[hybrid DFT (HSE06)] orthorhombic La₃YBi₄ [Cmmm, No. 65], +4.5% [100]/[001] shear strain: calculated E_gap = 0.00 eV
[hybrid DFT (HSE06)] rhombohedral Ga₄P₃Bi [R3m, No. 160]: calculated E_gap = 0.00 eV
[hybrid DFT (HSE06)] Ag2CdSiO4 [I-42m]: calculated E_gap = 1.59 eV
[hybrid DFT (HSE06)] orthorhombic ordered InGaGeTe₁.₅Se₁.₅ [Amm2, No. 38]: calculated E_gap = 0.00 eV
[TPSS] cubic Cs₂LiAlCl₆ [Fm3̄m, No. 225], pressure: 1 GPa: calculated E_gap = 4.29 eV
[r2SCAN+D4] cubic calcium fluoride [Fm3̄m, No. 225], -1% strain applied along the [110] axis: calculated E_gap = 8.08 eV [lab value: unstrained CaF2 (Fm-3m): band gap = 12.6 eV]
[revTPSS] PdSn2 [Fm-3m]: calculated E_gap = 0.00 eV [lab value: PdSn2 (phase not stated): band gap = 0 eV (a metal, no gap)]
[PBEsol+D3(BJ)] BeCdSSe [P3m1]: calculated E_gap = 0.95 eV